With r²SCAN on r²SCAN+rVV10 geometries, we obtain for a C atom (bonded to 3 H and Si; C-Si 1.86 Å; one of 2 alike) of intact adsorbed SiMe3(NEt2) on (2×2)-O_hcp/Ru(0001) at θ_O = 0.25 (at a coverage of 0.99/nm²) (remark: the hole is probably overscreened in this small cell) a QTAIM charge of C in the presence of the core hole, including the hole's charge of -1.39 e and a change in adsorbate Bader electron population from the ground state to the core-hole state (overestimates electron transfer) of 0.30.
With r²SCAN on r²SCAN+rVV10 geometries, we obtain for a C atom (in a molecule with no bond to the surface; bonded to H and 2 C; one of 5 alike) of intact adsorbed aniline on Si(100)-(2×1), with one OH and one H on each dimer, and every OH on the same side of the row (coverage 0.85 per nm²) a Bader atomic charge q(C) in the electronic ground state of -0.17 e, a QTAIM charge of C in the presence of the core hole, including the hole's charge of -1.26 e, a change in adsorbate Bader electron population from the ground state to the core-hole state (overestimates electron transfer) of 0.07 and a spread of initial-state C 1s binding-energy shifts over like sites (maximum minus minimum) of 0.23 eV.
Calculations on a C atom (bonded to 2 H, C and S) of intact adsorbed EtSH on bare Co(0001) slab (at a coverage of 1.19/nm²) with r²SCAN on r²SCAN+rVV10 geometries (remark: at best metastable, as a reacted form is lower) yield a Bader atomic charge q(C) in the electronic ground state of -0.09 e, a QTAIM charge of C in the presence of the core hole, including the hole's charge of -1.06 e and a change in adsorbate Bader electron population from the ground state to the core-hole state (overestimates electron transfer) of 0.68.
With r²SCAN on r²SCAN+rVV10 geometries, we obtain for a C atom (in C9H24N3Zr; bonded to 3 H and N; one of 3 alike) of the adsorbed product of the step O-H* + Zr(NEtMe)4 → O-Zr(NEtMe)3* + HNEtMe on hydroxylated monoclinic ZrO₂(1̄11) surface (4.5 bridging OH/nm²) (at a coverage of 0.75/nm²) (remark: the product may have lower forms) a Bader atomic charge q(C) in the electronic ground state of 0.28 e, a QTAIM charge of C in the presence of the core hole, including the hole's charge of -0.82 e, a change in adsorbate Bader electron population from the ground state to the core-hole state (overestimates electron transfer) of 0.17 and a spread of initial-state C 1s binding-energy shifts over like sites (maximum minus minimum) of 0.11 eV.
With r²SCAN on r²SCAN+rVV10 geometries, we obtain for a C atom (in C8H12Pt; bonded to H and 2 C, and to Ru of the surface; C-C 1.46 to 1.47 Å, C-surface Ru 2.33 Å) of reacted Pt(MeCp)Me3 (split into C8H12Pt (on Al and Ru), CH3 (on Al and Ru) and H (on Ru)) on RuAl(110) (clean surface) (at a coverage of 1.00/nm²) (remark: other products may be lower) a Bader atomic charge q(C) in the electronic ground state of -0.12 e, a QTAIM charge of C in the presence of the core hole, including the hole's charge of -1.17 e and a change in adsorbate Bader electron population from the ground state to the core-hole state (overestimates electron transfer) of 0.86.
With r²SCAN on r²SCAN+rVV10 geometries, we obtain for a C atom (bonded to 3 H and N; one of 4 alike) of intact adsorbed SiMe2(NMe2)2 on amorphous Al2O3 with 7.2 OH per nm² (coverage 0.90 per nm²) (remark: one small patch, and a learned potential made the glass; the surface is metastable, as it has a lower form) a Bader atomic charge q(C) in the electronic ground state of 0.24 e, a QTAIM charge of C in the presence of the core hole, including the hole's charge of -0.82 e, a change in adsorbate Bader electron population from the ground state to the core-hole state (overestimates electron transfer) of 0.10 and a spread of initial-state C 1s binding-energy shifts over like sites (maximum minus minimum) of 0.20 eV.
With DFT-r2SCAN, we obtain for the Cl_C-Hᵢ complex in 4H-SiC [P6₃mc] (4H polytype, charge 0, on the C site with 4 Si at 1.88 to 1.90 Å, atom: C with 4 Si at 1.83 to 1.91 Å, 3.1 Å from the defect) a ground-state q_Bader(C) of -2.74 e and a shift in the QTAIM atomic charge of C from its value in the defect-free crystal of -0.01 e.
With r²SCAN on r²SCAN+rVV10 geometries, we obtain for a C atom (bonded to H, N and C; one of 2 alike) of intact adsorbed pyridine on Si₃N₄ (amorphous, 4.3 NH₂ + 4.3 NH per nm²) (at a coverage of 0.86/nm²) (remark: one small patch, and a learned potential made the glass; the surface is metastable, as it has a lower form; less sure, as electrons probably drifted into a level that the hole pulls down) a QTAIM charge of C in the presence of the core hole, including the hole's charge of -0.70 e and a change in adsorbate Bader electron population from the ground state to the core-hole state (overestimates electron transfer) of 0.20.
With r²SCAN on r²SCAN+rVV10 geometries, we obtain for a C atom (in C4H9S; bonded to 2 H, C and S) of reacted BuSH (split into C4H9S (on Mo) and H (on Mo)) on bare Mo(110) slab (at a coverage of 0.89/nm²) (remark: other products may be lower) a Bader atomic charge q(C) in the electronic ground state of -0.09 e, a QTAIM charge of C in the presence of the core hole, including the hole's charge of -1.05 e and a change in adsorbate Bader electron population from the ground state to the core-hole state (overestimates electron transfer) of 0.71.
Calculations on a C atom (in C2H5S, which has no bond to the surface; bonded to 2 H, C and S) of the adsorbed product of the step OH* + EtSH → SEt* + H2O on hydroxylated MgO(111), with 13.1 bridging OH per nm² (coverage 1.09 per nm²) with r²SCAN on r²SCAN+rVV10 geometries (remark: the product may have lower forms) yield a Bader atomic charge q(C) in the electronic ground state of -0.03 e, a QTAIM charge of C in the presence of the core hole, including the hole's charge of -1.05 e and a change in adsorbate Bader electron population from the ground state to the core-hole state (overestimates electron transfer) of 0.15.
With r²SCAN on r²SCAN+rVV10 geometries, we obtain for a C atom (bonded to 3 H and C; one of 2 alike) of gaseous diethyl sulfide (Et2S) (isolated molecule) a Bader atomic charge q(C) in the electronic ground state of 0.13 e and a QTAIM charge of C in the presence of the core hole, including the hole's charge of -1.09 e.
Calculations on a C atom (bonded to 2 H, and to 3 Rh of the surface) of intact adsorbed CH2 on bare Rh(111) slab (at a coverage of 1.01/nm²) with r²SCAN on r²SCAN+rVV10 geometries (remark: at best metastable, as a reacted form is lower) yield a Bader atomic charge q(C) in the electronic ground state of -0.39 e, a QTAIM charge of C in the presence of the core hole, including the hole's charge of -1.00 e and a change in adsorbate Bader electron population from the ground state to the core-hole state (overestimates electron transfer) of 1.05.
Calculations on a C atom (bonded to 3 H and C; one of 6 alike) of gaseous bis(tert-butylimido)bis(dimethylamido)tungsten (W(NtBu)2(NMe2)2) (single molecule in vacuum) with r²SCAN on r²SCAN+rVV10 geometries yield a Bader atomic charge q(C) in the electronic ground state of 0.03 e and a QTAIM charge of C in the presence of the core hole, including the hole's charge of -1.08 e.
Calculations on a C atom (in C4H8O; bonded to 3 H and C) of reacted butanal (inserted into a surface Si-O bond) on a-SiO₂ (4.1 OH/nm²) (at a coverage of 0.69/nm²) with r²SCAN on r²SCAN+rVV10 geometries (remark: one small patch, and a learned potential made the glass; the surface is metastable, as it has a lower form; other products may be lower) yield a Bader atomic charge q(C) in the electronic ground state of 0.05 e, a QTAIM charge of C in the presence of the core hole, including the hole's charge of -1.09 e and a change in adsorbate Bader electron population from the ground state to the core-hole state (overestimates electron transfer) of 0.08.
Calculations on a C atom (bonded to 3 H and C) of intact adsorbed BuPO3H2 on monoclinic HfO₂(1̄11) hydroxylated to 2.3 bridged and 2.3 terminal OH groups/nm² (at a coverage of 0.76/nm²) with r²SCAN on r²SCAN+rVV10 geometries (remark: at best metastable, as a reacted form is lower) yield a Bader atomic charge q(C) in the electronic ground state of 0.04 e, a QTAIM charge of C in the presence of the core hole, including the hole's charge of -1.08 e and a change in adsorbate Bader electron population from the ground state to the core-hole state (overestimates electron transfer) of 0.06.
With r²SCAN on r²SCAN+rVV10 geometries, we obtain for a C atom (bonded to 2 O and C) of gaseous propionic acid (EtCOOH) (isolated molecule) a Bader atomic charge q(C) in the electronic ground state of 1.58 e and a QTAIM charge of C in the presence of the core hole, including the hole's charge of 0.50 e.